{"compound": "bilayer of α-In2Se3 (fourfold side down) on α-In2Se3 (fourfold side up) midway between AcBbA BcCaB and AcBbA CaAbC stacking", "system": "site order bottom to top, uppercase = anion, symmetric double-gate doping, Tel = 300 K, fixed ions", "method": "LDA", "remark": "not checked against measurements", "electronic free energy relative to AcBbA BcCaB stacking with 3×10¹³ holes per cm² [meV per unit cell]": 21.12, "electronic free energy relative to AcBbA BcCaB stacking with 1×10¹³ holes per cm² [meV per unit cell]": 21.49, "electronic free energy relative to AcBbA BcCaB stacking with 0.3×10¹³ holes per cm² [meV per unit cell]": 21.53, "electronic free energy relative to AcBbA BcCaB stacking with no carriers [meV per unit cell]": 21.54, "electronic free energy relative to AcBbA BcCaB stacking with 0.3×10¹³ electrons per cm² [meV per unit cell]": 21.54, "electronic free energy relative to AcBbA BcCaB stacking with 1×10¹³ electrons per cm² [meV per unit cell]": 21.51}